| formula | system | method | remark | vacuum level on the side the polarization points toward minus that on the opposite side [eV] |
|---|---|---|---|---|
| vacuum-separated Hf0.5Zr0.5O2 (111) slab containing 8 cation planes and constructed from the non-centrosymmetric orthorhombic structure (space group Pca2_1) | polarization along the c axis, alternating Hf/Zr layers, OH⁻ added to the positive side and H⁺ to the negative side, 1 of each per 45 Å² surface cell | PBEsol on r2SCAN+rVV10 geometries | not checked against measurements; sensitive to the arrangement of H | 0.72 |